Simulation summary

MoO2Cl2 on CO-precovered Mo(110) (7.1 CO/nm²), 1.12 nm² cell by rev-vdW-DF2 (remark: it may split as it lands) → nearest-neighbour distance from adsorbate Mo to surface Mo 2.31 Å, nearest surface Mo distance from adsorbate Cl 2.53 Å, nearest surface Mo distance from adsorbate O 2.06 Å, d_max(Mo-Cl) within the adsorbate 2.60 Å, d_max(Mo-O) within the adsorbate 2.12 Å